Calculated properties

* clean (0001) facet of Ru, reaction OctPO3H2 → C8H18O3P* + H* (by O-H scission; OctPO3H2 = octylphosphonic acid), supercell area of 1.57 nm²: RPBE//r²SCAN+rVV10 (remark: not checked against measurements) E(adsorbed products) − E(separated reactants) -0.08 eV
* surface reaction CH3CHNCH3* → CH3CNCH3* + H* on the Si-terminated IrSi(011) surface (axes b < a < c): r²SCAN+rVV10//rev-vdW-DF2 (remark: not checked against measurements) reaction energy E_rxn, non-interacting separate adsorbates -0.53 eV
* dissociation of adsorbed CH3C(C)CH2 into CH3C(C)CH* and H* on Si-terminated TaSi2(10-12): optB88-vdW//rev-vdW-DF2 (remark: not checked against measurements; the surface itself rearranges) reaction energy E_rxn, non-interacting separate adsorbates -0.38 eV
* the reaction SiH2OC(CH3)(CHC(CH3)(O))* → acac* + SiH2* on Ni/Si-terminated NiSi(010) (axes b < a < c), acac: acetylacetonate: RPBE//rev-vdW-DF2 (remark: not checked against measurements) reaction energy E_rxn, non-interacting separate adsorbates -0.64 eV
* the reaction Al(N(CH3)2)2* + RhCl3* → Al(N(CH3)2)2Cl* + RhCl2* on Al/Rh-terminated RhAl(110): optB88-vdW//rev-vdW-DF2 (remark: this method puts whole depositions too far uphill) reaction energy E_rxn, non-interacting separate adsorbates -1.23 eV
* CH2OH* dissociation to CHOH* + H* at the (110) surface of tungsten: RPBE//rev-vdW-DF2 (remark: not checked against measurements) reaction energy E_rxn, non-interacting separate adsorbates -0.30 eV
* methyl-functionalized amorphous SiO2 (model of SiOCH) with 2.8 Si-CH3/nm² and 1.4 OH/nm², reaction Ru(tmm)(CO)3 → Ru(tmm)(CO)2* + CO (Ru(tmm)(CO)3 = tricarbonyl(trimethylenemethane)ruthenium) at a full inhibitor layer of pivalic acid (bound by tBuCOOH + OH* → C5H9O2* + H2O; 0.7 per nm²), supercell area of 1.45 nm²: r²SCAN+rVV10 (remark: not checked against measurements; one patch of a glass that a learned potential made; the slab may have a lower form) reaction energy to the fully separated products, referenced to the separated reactants 1.35 eV
* native oxide of tungsten, modeled as amorphous WO3 with 4.1 OH per nm², reaction O-H* + Ru(EtCp)2 → O-Ru(EtCp)* + EtCpH (Ru(EtCp)2 = bis(ethylcyclopentadienyl)ruthenium) at a full inhibitor layer of butylphosphonic acid (bound by BuPO3H2 + OH* → PC4H10O3* + H2O; 1.4 per nm²), supercell area of 1.46 nm²: rev-vdW-DF2//r²SCAN+rVV10 (remark: not checked against measurements; one patch of a glass that a learned potential made) E(adsorbed products) − E(separated reactants) 0.34 eV
* the reaction CF3C(O)2CHC(CF3)O* → CHC(CF3)O* + CF3C(O)O* on Rh(211): RPBE//rev-vdW-DF2 (remark: not checked against measurements) reaction energy E_rxn, non-interacting separate adsorbates -2.10 eV
* reaction between surface-bound Al(CH3) and H that leaves Al and CH4 adsorbed on a RuAl(100) surface terminated by aluminum: r²SCAN+rVV10//rev-vdW-DF2 (remark: this method puts whole depositions too far uphill) reaction energy E_rxn, non-interacting separate adsorbates -0.29 eV
* the reaction Ta(NH)F3* → TaF3* + NH* on N-terminated ε-TaN(10-11): RPBE//rev-vdW-DF2 (remark: this method puts whole depositions too far uphill) reaction energy E_rxn, non-interacting separate adsorbates 0.37 eV
* SiH2F2* dissociation to SiHF2* + H* at the (111) surface of molybdenum: RPBE//rev-vdW-DF2 (remark: not checked against measurements) reaction energy E_rxn, non-interacting separate adsorbates -1.03 eV
* otherwise H-covered 4H-SiC(000-1) with bilayer steps, reaction F* + H* → HF(g) (recombinative desorption) at an atom of a step's edge and the lower terrace's nearest (Si-F and C-H), 2.62 nm² cell: rev-vdW-DF2//r²SCAN+rVV10 (remark: not checked against measurements; a state with two lone dangling bonds may have a lower, spin-polarized form) overall reaction energy, products separated 4.88 eV, ΔE(ads. products), pre-desorption reaction energy 4.53 eV, desorption energy E_des (gaseous product) 0.35 eV
* bare TiN(100), reaction Ru(tmm)(CO)3 → RuC7H6O3* (in which its C bonds to the surface's N; Ru(tmm)(CO)3 = tricarbonyl(trimethylenemethane)ruthenium), 1.16 nm² cell: rev-vdW-DF2//r²SCAN+rVV10 (remark: not checked against measurements) E(adsorbed products) − E(separated reactants) -0.96 eV
* elementary step Al(C2H5)3Cl* + Ir(CO)3* → Al(C2H5)2Cl* + Ir(C2H5)(CO)3* on Al/Ir-terminated IrAl(110): optB88-vdW//rev-vdW-DF2 (remark: this method puts whole depositions too far uphill; a bond is so stretched that an adsorbate may be little more than its pieces) reaction energy E_rxn, non-interacting separate adsorbates -0.82 eV
* the reaction AlH(CH3)I* → AlH(CH3)* + I* on Al-terminated θ-CuAl2(001): optB88-vdW//rev-vdW-DF2 (remark: this method puts whole depositions too far uphill) reaction energy E_rxn, non-interacting separate adsorbates 0.03 eV